First-principles data

cobalt monosilicide (P213), Ru_Si defect by RPBE (remark: it's magnetic in only some functionals) → μ_Ru of the defect atom (local, > 0 if aligned with the cell moment) 0.00 Bohr magnetons
Al3Ni2 (P-3m1), Ru_Al defect, Al (1a) site by RPBE (remark: it's magnetic in only some functionals) → μ_Ru of the defect atom (local, > 0 if aligned with the cell moment) 0.95 Bohr magnetons